Calculated properties

GGA-PBEsol gives vanadium replacing Ta in tantalum niobium nitride (TaNbN) in P3m1 (site fraction 1/9) an a-axis length of 3.086 Å, a unit-cell parameter c of 4.796 Å, an average distance from the dopant site to its 3 nearest neighbors of 2.044 Å and a change in average atomic volume of -1.041 %.
MACE-MPA-0 (machine-learned potential) predicts that Cd replacing Cu in wurtzite CuI in P6₃mc (site fraction 1/18) has a substitution energy E_sub of -0.20 eV.